Computed values

* amorphous SiO2 with 4.1 OH per nm², band of the bend of OH bonded to Si (2 modes per cell) at the reacting site after the step O-H* + Si(nPr)(OMe)3 → O-Si(nPr)(OMe)2* + MeOH, 1.5 nm² cell: r2SCAN+rVV10 (remark: such values missed their lab check in r2SCAN+rVV10; one small patch, and a learned potential made the glass; the product may have lower forms) harmonic wavenumber (intensity-weighted mean) 1057 cm-1
* otherwise hydrogen-saturated 2×1 silicon (001) surface, band of the symmetric Si-Cl stretch of Cl bonded to Si (mixed with the symmetric Ge-Si stretch of Si bonded to two Cl and two Ge; one mode per cell) at the reacting site after the step SiCl2(g) → SiCl2* (at the two atoms of one dimer (bare Ge and bare Ge)), 2.4 nm² supercell: rev-vdW-DF2 (remark: the product may have lower forms) harmonic wavenumber 531 cm-1
* β-Si3N4(0001) with 6.0 NH2 and 6.0 NH per nm², band of the C-C stretch of CH bonded to two C and Hf (the higher in wavenumber of 2 such; 2 modes per cell) at the reacting site after the step N-H* + HfCp(NMe2)3 → N-Hf(C5H5)(NMe2)2* + HNMe2, 1.5 nm² cell: r2SCAN+rVV10 (remark: such values missed their lab check in r2SCAN+rVV10; the product may have lower forms) harmonic wavenumber (intensity-weighted mean) 1392 cm-1, harmonic wavenumber with D in place of H 1365 cm-1
* monoclinic HfO2 (P21/c), Ba on Hf's site next to interstitial H, charge -3, C1 symmetry, local vibrational mode: the highest of 3: PBEsol at r2SCAN's lattice (remark: may depend on the cell's size and k-points) harmonic wavenumber 1287 cm-1
* diamond(100)-(2×1), with one H on each dimer atom, band of the bend of CH bonded to three C (the lower in wavenumber of 2 such; 8 modes per cell), 1.0 nm² supercell: rev-vdW-DF2 (remark: less sure, as it couples to atoms that were held) harmonic wavenumber (intensity-weighted mean) 1118 cm-1
* a-Al2O3 surface at a coverage of 7.2 OH/nm², band of the O-H stretch of OH bonded to two Al (the highest in wavenumber of 3 such; one mode per cell), 1.1 nm² supercell: r2SCAN+rVV10 (remark: such values missed their lab check in r2SCAN+rVV10; one small patch, and a learned potential made the glass) harmonic wavenumber 3866 cm-1, anharmonic wavenumber (Morse estimate) 3680 cm-1, harmonic wavenumber with D in place of H 2816 cm-1
* gaseous Sb(SH), name: (sulfanyl)antimony: ωB97X-D3(BJ) harmonic wavenumber (mode 1 of 3 in ascending order) 378 cm-1, harmonic wavenumber (mode 2 of 3 in ascending order) 673 cm-1, harmonic wavenumber (mode 3 of 3 in ascending order) 2743 cm-1
* 4H-SiC (P63mc), Sc on Si's site next to interstitial C, 4H polytype, charge -1, Cs symmetry, local vibrational mode: the highest of 3, mainly a stretch of C-C: r2SCAN harmonic wavenumber 1518 cm-1, harmonic wavenumber (¹³C in place of ¹²C at the defect's C) 1484 cm-1, harmonic wavenumber (¹³C in place of ¹²C at a C 1.35 Å from the defect's C) 1495 cm-1
* monoclinic ZrO2 (P21/c), Hf on Zr's site next to interstitial H, charge -1, C1 symmetry, local vibrational mode: the 3rd highest of 3: r2SCAN harmonic wavenumber 968 cm-1
* uncovered (110) face of molybdenum, band of the twist of CH2 bonded to C and S (mixed with the rock of CH3 bonded to C; one mode per cell) at the reacting site after the step EtSH → SEt* + H* (EtSH dissociates at a bond to H), 1.1 nm² supercell: r2SCAN+rVV10 (remark: such values missed their lab check in r2SCAN+rVV10; the product may have lower forms) harmonic wavenumber 1005 cm-1, harmonic wavenumber with D in place of H 748 cm-1
* Ge(100)-(2×1), with one H on each dimer atom, band of the bend of GeH bonded to three Ge (2 modes per cell) at the reacting site before the step Ge-H* + HfCl4 → Ge-Cl* + HfHCl3, 1.3 nm² cell: rev-vdW-DF2 harmonic wavenumber (intensity-weighted mean) 516 cm-1
* gaseous BaH2⁻, doublet, anion of: barium dihydride: ωB97X-D3(BJ) harmonic wavenumber (mode 1 of 3 in ascending order) 366 cm-1, harmonic wavenumber (mode 2 of 3 in ascending order) 917 cm-1, harmonic wavenumber (mode 3 of 3 in ascending order) 975 cm-1
* clean Si0.25Ge0.75(001)-2×1, band of the Si-Ge stretch of GeH3 bonded to Si (mixed with the motion of the slab's own bonds; one mode per cell) at the reacting site after the step GeH4(g) → GeH3* + H* (at the two atoms of one dimer (bare Si and bare Si)), 2.5 nm² supercell: r2SCAN+rVV10 (remark: the product may have lower forms) harmonic wavenumber 417 cm-1
* monoclinic gallium oxide, complex formed by a hydrogen interstitial and a carbon atom occupying an oxygen lattice site, charge +1, at a 3-fold site of O, C1 symmetry, local vibrational mode: the highest of 4, mainly a stretch of O-H: r2SCAN (remark: rough, as the stretch pulls hard on its neighbours) harmonic wavenumber 2340 cm-1, harmonic wavenumber (80-site cell, one k-point) 2319 cm-1, harmonic wavenumber (D in place of the defect's H) 1719 cm-1, harmonic wavenumber (¹⁸O in place of ¹⁶O at an O 1.04 Å from the defect's H) 2331 cm-1
* 2H-molybdenum disulfide (P63/mmc, no. 194), complex formed by a hydrogen interstitial and a niobium atom occupying a molybdenum lattice site, 2H polytype, at the measured lattice, charge 0, Cs symmetry, local vibrational mode: the 2nd highest of 3, a bend or wag of H across its bond to S: r2SCAN (remark: the structure may be metastable in r2SCAN) harmonic wavenumber 543 cm-1, harmonic wavenumber (³⁴S in place of ³²S at an S 1.36 Å from the defect's H) 540 cm-1
* 2H-aluminum nitride, complex formed by a hydrogen interstitial and a lithium atom occupying an aluminum lattice site, charge 0, Cs but nearly C3v symmetry, local vibrational mode: the only one, mainly a stretch of N-H: HSE06 at r2SCAN's lattice harmonic wavenumber 3563 cm-1
* gaseous Zr(NH2)⁺, triplet, cation of: amidozirconium: ωB97X-D3(BJ) harmonic wavenumber (mode 1 of 6 in ascending order) 395 cm-1, harmonic wavenumber (mode 2 of 6 in ascending order) 623 cm-1, harmonic wavenumber (mode 3 of 6 in ascending order) 718 cm-1, harmonic wavenumber (mode 4 of 6 in ascending order) 1518 cm-1, harmonic wavenumber (mode 5 of 6 in ascending order) 3507 cm-1, harmonic wavenumber (mode 6 of 6 in ascending order) 3593 cm-1
* hydroxylated bixbyite In2O3(111) slab carrying 3.4 bridge-bonded OH per nm², band of the Mo-Cl stretch of Cl bonded to Mo (mixed with the skeletal bend at Mo bonded to Cl and three O; one mode per cell) at the reacting site after the step O-H* + MoO2Cl2 → O-MoO2Cl* + HCl, 1.8 nm² supercell: PBEsol (remark: such values missed their lab check in r2SCAN+rVV10; noisy force constants; the product may have lower forms) harmonic wavenumber 448 cm-1
* zincblende aluminum arsenide, hydrogen interstitial, charge +1, Cs but nearly C3v symmetry, local vibrational mode: the 4th highest of 6, in a phonon gap: r2SCAN (remark: its lab check passed, but had no case like this) harmonic wavenumber 269 cm-1